Simulation summary

zinc indium sulfide (Zn2In2S5) (R3m, rhombohedral), (0001)-oriented surface by r²SCAN+rVV10 (remark: may be polar) → surface energy 0.44 J/m²
Sr7Ga20O34Cl6 (R-3) by r²SCAN → shear modulus 45 GPa, Young's modulus 115 GPa
Ge2MoN4 (R3m, rhombohedral) by r²SCAN → volume 11.6 Å³ per atom
TaNbPd (P4/nmm) by r²SCAN → density 12.44 g/cm³, energy above competing phases -10 meV/atom, cohesive energy 6.43 eV/atom, states at Fermi level 0.70 per eV per atom
NbO(PO4) (P-1, triclinic), (001)-oriented surface by r²SCAN → ionization potential 9.14 eV
Co7Al6 (I4/mmm) by GGA-PBEsol → volume 11.2 Å³ per atom
Mn12As3PTe6 (Cm, monoclinic) by HSE → calculated least direct gap 1.65 eV
TaMn (R-3m), (0001) surface by r²SCAN → surface energy 2.66 J/m²
MgTa (P4/mmm) by r²SCAN → volume 18.8 Å³ per atom
InSiTe3 (R-3, rhombohedral) by HSE → calculated band gap 1.33 eV
Cr2Sn2S5 (Pc) by r²SCAN+rVV10 → density 4.58 g/cm³, energy above competing phases 40 meV/atom, cohesive energy 4.09 eV/atom
cobalt manganese oxide (CoMn2O5) (Cc, monoclinic) by r²SCAN+U → largest atomic moment 2.55 μB, magnetisation 0.00 T, lead of parallel spins over the best other order -20.9 meV per magnetic atom